SrCa2Au3 in P4/mmm, (110) surface, 5.1 Å film by DFT-HSE06 => calculated band gap E_g 0.0 eV
BaEu₃Ti₄O₁₀ in I4/mmm, no. 139 by DFT-r2SCAN => formation energy per atom -3.2 eV atom⁻¹
MnAu₂Ga in Fm3̄m, no. 225 by DFT-HSE06 => density of states within about 0.2 eV of the Fermi energy 0.279 states/eV per atom, spin polarisation of the electronic states near the Fermi level -21.76 %, maximum local spin moment 4.391 Bohr magnetons
Nb₂VSi₂ in P4/mbm, no. 127 by DFT-PBEsol => volume 15 Å³/atom